DFT results

Within DD-PBE0, F at an interstitial site in amorphous In-Ga-Zn oxide (In:Ga:Zn = 1:3:2 at. ratio) (remark: a learned potential made the glass; not checked against measurements; a lower hop is often missed; one hop doesn't show how mobile it is) is found to have a σ(Ea) over sites, lowest single hop of F, q = -1 of 0.33 eV.

Within DD-r2SCAN, an Au dopant on a Hf site in ordered Hf0.5Zr0.5O2 [Pc, monoclinic] (μ_tot(q = 0) = 1 μB, μ_tot(q = -1) = 0 μB) is found to have a (0/-1) defect level above the top of the valence band of 1.84 eV and a (0/-1) defect level below the bottom of the conduction band of 4.49 eV.

the protonolysis reaction WCl5(g) + HBr(g) → WBrCl4(g) + HCl(g) was studied in ωB97M-V//ωB97X-D3(BJ) (remark: this method missed its lab check on transition metals' reaction enthalpies; strong spin-orbit coupling is left out), where its enthalpy change from reactants to products at 298 K equals -3.3 kJ/mol, its Gibbs free energy of reaction at 100 °C and 1 bar equals -5.3 kJ/mol, its Gibbs free energy of reaction at 200 °C and 1 bar equals -5.8 kJ/mol, its Gibbs free energy of reaction at 300 °C and 1 bar equals -6.2 kJ/mol and its Gibbs free energy of reaction at 400 °C and 1 bar equals -6.7 kJ/mol.

A surface O atom (bonded to H and 2 La, and to Zr of the adsorbate; level with the adsorbate-free surface's top heavy atom; one of 2 alike) beside the adsorbed product of the step O-Zr(C5H5)(NMe2)2* + H2O → O-Zr(C5H5)(NMe2)(OH)* + HNMe2 (earlier: ZrCp(NMe2)3 binds at O-H and loses NMe2 as HNMe2) on hydroxylated hexagonal La2O3(0001) (10.0 OH/nm²) (surface coverage 0.83 nm⁻²) was studied in r2SCAN on r2SCAN+rVV10 geometries (remark: one of several forms of this termination; the surface is metastable, as it has a lower form; the product may have lower forms), where its ground-state Bader charge of O equals -1.36 e and its highest minus lowest initial-state O 1s core-level shift (CLS) among like atoms equals 0.35 eV.

Within RPBE, an As• site back-bonded to two Ga and one As, near the interface of Al2O3 grown on As-terminated GaAs(001) (1.6 Å into the GaAs from interface 2, the lower As-terminated (001) face of GaAs against Al2O3, total charge 0, reaction: As-H + H′2 → As-H′ + HH′) (remark: one path at one site in one model; an end point may not be fully relaxed; not checked against measurements) is found to have a reactant-state energy measured from the neutral passivated site and a gas-phase H2 molecule at infinite separation of 0.60 eV.

Pd at the coincidence interface of Mo(001) with TiN(001) (substituting for Mo 3.1 Å from the interface plane, one solute atom per 0.79 nm², matched at 8:9 surface cells, rotated by 45°, TiN strained by -0.7% and -0.7%) was studied in r2SCAN (remark: not checked against measurements; an idealized interface, with no sites tried inside the TiN), where its segregation energy from substitutional solution in bulk molybdenum (negative when the solute is bound) equals -1.16 eV.

Pb on Zn's site in zinc-blende ZnS [F-43m] (net spin 1 μB at charge +1 and 0 μB at charge 0) was studied in DD-r2SCAN (remark: such values missed their lab check), where its vertical emission energy for recombination of a conduction band electron with the defect in charge state +1 equals 2.10 eV, its vertical electron photoionization energy of the defect in charge state 0 equals 3.00 eV, its vertical optical emission energy, defect to valence band, charge 0 before capture equals 0.93 eV and its E_abs for hole photoemission to the valence band from q = +1 (vertical) equals 1.83 eV.

the decomposition of adsorbed CO2 to adsorbed CO and adsorbed O on silicon-terminated tetragonal MoSi2(112) with 7.3 preadsorbed oxygen atoms per square nanometer (A = 1.24 nm²) was studied in r2SCAN+rVV10//rev-vdW-DF2 (remark: the same calculation in rev-vdW-DF2 missed its lab check on clean surfaces' barriers; the layer has a lower arrangement that the search missed; the surface itself rearranges; counts from the reactant's rearranged layer; the top may be too high, as its layer is in a higher form than the reactant's; may include a further rebuilding of the surface; only an estimate, as no saddle converged), where its transition-state destabilisation relative to the clean surface, both energies referenced to the gas (positive = less stable) equals 0.28 eV.

In impurity in trimolybdenum silicide [Pm-3n, cubic] (rich limits from the elemental reference phases or the onset of spontaneous vacancy formation, neglecting secondary compound phases) was studied in r2SCAN (remark: not checked against measurements), where its equilibrium Ea for interstitial diffusion from the ground-state site, Mo-rich equals 10.03 eV and its equilibrium Ea for interstitial diffusion from the ground-state site, Si-rich equals 8.71 eV.

A surface O atom (bonded to 3 Zn, and to Zn of the adsorbate; level with the adsorbate-free surface's top heavy atom) beside the adsorbed product of the step O-H* + ZnMe2 → O-ZnMe* + CH4 on hydroxylated wurtzite ZnO(0001) (5.6 bridging OH/nm²) (surface coverage 0.92 nm⁻²) was studied in PBEsol ΔSCF on r2SCAN+rVV10 geometries (remark: its lab check passed, but had no case like this; the slab has an unscreened polarization field; the slab's own field lowers the top's lines by roughly 0.2 eV against the substrate's; the product may have lower forms), where its O 1s BE (vs. E_vac of the adsorbate-free surface, one-point calibration to experiment) equals 532.99 eV and its XPS chemical shift of O 1s from the substrate component equals -0.54 eV.

Within rev-vdW-DF2, the reaction Sc(acac)3* → Sc(CH3C(O)CHC(CH2)O)(acac)2* + H* on Al/Sc-terminated Al3Sc(111) precovered with 15.3 Al per nm² (2.03 nm² cell, acac: acetylacetonate) (remark: this method missed its lab check on clean surfaces' barriers; the surface itself rearranges; an adsorbed state may be short-lived; the layer rearranges into a higher form than its reference, and a lower one may exist) is found to have an energy barrier for the surface reaction from the adsorbed initial state of 1.02 eV.

an O vacancy near the interface of amorphous HfO2 on amorphous In3GaZn2O8 (0.1 Å into the amorphous HfO2 from interface 1) was studied in r2SCAN (remark: one site in one model; one charge is only metastable; the defect moves or rebonds away from this site; a lower structure may be missing; the same calculation in HSE06 missed its lab check), where its trap energy ET − EV for the +2/0 transition, with respect to the a-In3GaZn2O8 valence band equals 2.01 eV.

a Sb monomer on Cu(110) was studied in PBEsol (remark: the same calculation in r2SCAN+rVV10 missed its lab check on barriers), where its adatom migration barrier for hopping in the most favourable direction equals 0.337 eV, its hopping barrier in the direction with the second-lowest diffusion barrier equals 1.536 eV and its adatom–substrate atom exchange barrier equals 0.518 eV.

Se on As's site next to a vacancy of Ga in zinc-blende GaAs [F-43m] (charge -1, spin 1/2, about Cs symmetry, nucleus: As with 4 Ga at 2.45 to 2.49 Å, 4.17 Å from the atom with the most spin, mean of 2 alike) was studied in r2SCAN on HSE06 geometries (remark: probably depends on the cell's size), where its ⁷⁵As nuclear quadrupole coupling constant equals 14.5 MHz and its site spin magnetisation (Voronoi-cell integration) equals 0.041 electrons.

O-site vacancy in 1:1 Sn:Zn amorphous oxide (cation atomic ratio) (mean value over the sites) was studied in r2SCAN (remark: a learned potential made the glass; not checked against measurements), where its minimum activation energy for a single vacancy jump, charge state +2 equals 0.52 eV.

The N–Nb complex (N_O–Nb_Zr) in m-zirconia (q = +1, S = 1/2, 3-fold coordinated O site with a mean Zr–O distance of 2.09 Å, approximate C1 symmetry) was studied in PBEsol on HSE06 geometries (remark: this charge is never the stable one), where its summed spin population Σρ(N) equals 0.74 electrons, its summed spin population Σρ(Nb) equals -0.02 electrons, its summed spin population Σρ(O) equals 0.28 electrons and its summed spin population Σρ(Zr) equals 0.00 electrons.